protonolysis reaction NbF5(g) + CH3OH(g) → Nb(CH3O)F4(g) + HF(g); ωB97M-V//ωB97X-D3(BJ); Eckart tunneling factor at the highest transition state (100 °C): 1; Eckart tunneling factor at the highest transition state (200 °C): 1; Eckart tunneling factor at the highest transition state (300 °C): 1; Eckart tunneling factor at the highest transition state (400 °C): 1
process WH2Cl3(g) + e⁻ → WHCl3(g) + H⁺(g) + 2e⁻; PBE0-D3(BJ)//ωB97X-D3(BJ) (remark: not checked against measurements; a structure keeps a stray imaginary mode); thermochemical threshold energy at 0 K: 15.77 eV
HfZrO4 (Pc), Al on Zr's site next to interstitial H, polar orthorhombic phase, Hf and Zr in alternate (001) planes, charge 0, atom: O with 2 Hf at 2.04 to 2.15 Å and 1 Zr at 2.05 Å, 1.8 Å from the defect; r²SCAN; Bader charge of O (ground state): -1.29 e; change in the Bader charge of O (from the perfect crystal): 0.05 e
polar orthorhombic (Pca21) HfO2 with Yb on 6.25% of the cation sites and compensating vacancies on 1.56% of the O sites, stress-free, one quasi-random Hf30Yb2O63 cell; r²SCAN+rVV10 (remark: not checked against measurements); lattice constant a: 5.240 Å; lattice constant b: 5.030 Å; lattice constant c: 5.069 Å
4H-SiC (No. 186), Ga-on-C substitution (Ga_{C}), 4H polytype, hexagonal (h) C site, charge +1, 2 unpaired electrons, no free-carrier scattering, 1e20 defects/cm³, averaged over directions; r²SCAN + T-matrix and Boltzmann transport (remark: this method missed its lab check on dopants that give free carriers; the defect's scattering is probably a little low; leaves out scattering by the defect's spin or reorientation); reduction of the lattice thermal conductivity at 300 K: 68 %; added thermal resistivity at 300 K: 5.0 m K/kW
tetragonal P42/nmc ZrO2 containing 12.5 Al atoms per 100 cation sites and 3.12 compensating vacancies per 100 O sites (dopants successively filling adjacent cation sheets normal to the polar phase's [010] direction), stress-free, Zr28Al4O62 cell; r²SCAN+rVV10 (remark: not checked against measurements); mean optical permittivity: 4.86
added Co atom in a-SiN:H (H content 20 at.%), charge +1, mean over cells; r²SCAN+rVV10 on r²SCAN geometries (remark: not checked against measurements; the glass is a bond-switching model); barrier to migrate 10 Å from its lowest site: 1.62 eV
Si32C16O48H32 model of organosilicate glass (SiCOH) in which one bridge in four is CH2, reaction Si-O + HCl → Si-Cl + H-O of one molecule with one Si-O bond, lowest found in a search over such bonds; r²SCAN on r²SCAN+rVV10 geometries (remark: barely checked against measurements; the glass is a bond-switching model; probably about 0.2 eV too low, to judge by coupled cluster on molecules; the attacked bond doesn't fully break); transition-state energy (relative to the free gas and the empty glass): 1.11 eV